DFT results

r2SCAN+D3(BJ) run on orthorhombic MoNbZr in Imma, orthorhombic, Mo_Zr^0 defect, 36-atom cell finished: density of states N(E) averaged over approximately E_F ± 0.4 eV = 0.914 states/eV per atom
HSE12s run on trigonal NiSe (nickel monoselenide) in P-3m1, trigonal, V_Ni^0 defect, 36-atom cell finished: density of states N(E) averaged over approximately E_F ± 0.4 eV = 0.604 states/eV per atom
DFT-PBEsol run on L12 Ni3Fe in Pm-3m, Ti substituting for Ni, 1 in 24 (remark: doubtful) finished: density of states N(E) averaged over approximately E_F ± 0.4 eV = 0.899 states/eV per atom, spin polarisation near the Fermi level = -55.99 %, total spin moment per cell = 35.49 μB, maximum local spin moment = 2.861 μB
DFT-r2SCAN run on orthorhombic Si8Ti3W in C222, orthorhombic, V_Si^0 defect (next to 5 Si, 3 Ti and 2 W), 24-atom cell finished: density of states N(E) averaged over approximately E_F ± 0.4 eV = 0.388 states/eV per atom
r2SCAN+rVV10 run on trigonal Fe8Mo3W in P3m1, trigonal, V_Mo^0 defect (next to 12 Fe, 3 Mo and 1 W), 36-atom cell finished: density of states N(E) averaged over approximately E_F ± 0.4 eV = 0.775 states/eV per atom, spin polarisation near the Fermi level = -1.06 %, total spin moment per cell = 60.46 μB, maximum local spin moment = 2.739 μB
DFT-HSE06 run on orthorhombic GeSi2Sn in Pmm2, orthorhombic finished: density of states N(E) averaged over approximately E_F ± 0.4 eV = 0.039 states/eV per atom
DFT (LDA) run on monoclinic Au2CaCuIn3Y2 in Cm, monoclinic finished: density of states N(E) averaged over approximately E_F ± 0.4 eV = 0.481 states/eV per atom
DFT-HSE06 run on monoclinic La5NS4 in C2/m, monoclinic, Zr_La defect (site 2 of 3), 1 in 15 finished: density of states N(E) averaged over approximately E_F ± 0.4 eV = 0.352 states/eV per atom
DFT-HSE06 run on rhombohedral BiLa2Te in R-3m, rhombohedral, Se_Te defect, 1 in 7 finished: density of states N(E) averaged over approximately E_F ± 0.4 eV = 0.375 states/eV per atom
TASK run on rhombohedral Ca3Pd2 in R-3, rhombohedral finished: density of states N(E) averaged over approximately E_F ± 0.4 eV = 0.367 states/eV per atom
DFT (LDA) run on trigonal Pt5S3Se6Te in P3m1, trigonal, Li_i^0 defect, 45-atom cell finished: density of states N(E) averaged over approximately E_F ± 0.4 eV = 0.306 states/eV per atom
r2SCAN+rVV10 run on tetragonal NiPt4Si3Sr2 in P-4m2, tetragonal, V_Si^0 defect (5-fold site), 30-atom cell finished: density of states N(E) averaged over approximately E_F ± 0.4 eV = 0.610 states/eV per atom
DFT (LDA) run on monoclinic S7Sc5 in C2/m, monoclinic, V_S^0 defect (site 2 of 4), 36-atom cell finished: density of states N(E) averaged over approximately E_F ± 0.4 eV = 0.349 states/eV per atom
DFT-PBEsol run on tetragonal In2PdZr in P4/mmm, tetragonal finished: density of states N(E) averaged over approximately E_F ± 0.4 eV = 0.450 states/eV per atom
DFT-r2SCAN run on tetragonal Co8TaTi3 in P-4m2, tetragonal, Hf_Ti defect (next to 12 Co, 2 Ta and 2 Ti), 1 in 6 (remark: doubtful) finished: density of states N(E) averaged over approximately E_F ± 0.4 eV = 1.076 states/eV per atom, spin polarisation near the Fermi level = -19.38 %, total spin moment per cell = 17.97 μB, maximum local spin moment = 1.523 μB
DFT-r2SCAN run on hexagonal VGe2 (vanadium digermanide) in P6222, hexagonal finished: density of states N(E) averaged over approximately E_F ± 0.4 eV = 0.493 states/eV per atom, G_VRH = 114.2 GPa, polycrystalline Young's modulus (Hill) = 272.2 GPa, elastic constant C11 = 280.1 GPa, elastic constant C12 = 63.11 GPa, elastic constant C13 = 70.78 GPa
DFT-PBEsol run on trigonal C2Ge3Sn in P3m1, trigonal, Ge_i^0 defect, 24-atom cell finished: density of states N(E) averaged over approximately E_F ± 0.4 eV = 0.169 states/eV per atom
SCAN+rVV10 run on monoclinic HfSeTe7Zr3 in Pm, monoclinic, V_Te^0 defect (site 4 of 7), 24-atom cell finished: density of states N(E) averaged over approximately E_F ± 0.4 eV = 0.400 states/eV per atom
DFT-HSE06 run on hexagonal Co2Ga4Hf3 in P-6, hexagonal, Sn_Ga defect (9-fold site), 8.33% Sn finished: density of states N(E) averaged over approximately E_F ± 0.4 eV = 0.321 states/eV per atom
DFT-PBEsol run on HfNbN2 in Pbcm, neutral Nb-on-Hf antisite, 32-atom cell finished: density of states N(E) averaged over approximately E_F ± 0.4 eV = 0.313 states/eV per atom
DFT-r2SCAN run on cubic Nb15Ti in Pm-3m, cubic, V_Nb^0 defect (site 2 of 4), 32-atom cell finished: density of states N(E) averaged over approximately E_F ± 0.4 eV = 1.259 states/eV per atom
HSE12 run on Zr6Sn2O in P4/mnc, neutral Sn-on-Zr antisite (14-fold site), 36-atom cell finished: density of states N(E) averaged over approximately E_F ± 0.4 eV = 0.469 states/eV per atom
DFT-r2SCAN run on Hf4NbCN4 in Cm, neutral Nb-on-Hf antisite (site 4 of 4), 30-atom cell finished: density of states N(E) averaged over approximately E_F ± 0.4 eV = 0.294 states/eV per atom
SG4 run on tetragonal HfPd6Sc in P4/mmm, tetragonal, Cd_Pd defect (next to 4 Hf and 8 Pd), 1 in 24 (remark: doubtful: the average over energy may be far from the value at the Fermi level itself, and can even change the other way) finished: density of states N(E) averaged over approximately E_F ± 0.4 eV = 0.187 states/eV per atom